Simulation summary

formula, case, theory, remark, result
Mn at a Σ = 5 (001) twist boundary in fcc Cu, "substituting on the most open Cu site, one solute atom per 0.64 nm²", r2SCAN, this method missed its lab check, "dopant or impurity segregation energy, bulk Cu substitutional site as zero (negative if trapped) -0.24 eV"
Cl at the coincidence interface of Cu(001) with TiN(001), "one solute atom per 0.83 nm², matched at 13:9 surface cells, rotated by 33.7°, TiN strained by 1.5% and 1.5%", RPBE, "not checked against measurements; an idealized interface, with no sites tried inside the TiN", "segregation energy at the most stable site, relative to a substitutional site in bulk Cu (negative = favorable segregation) -1.70 eV"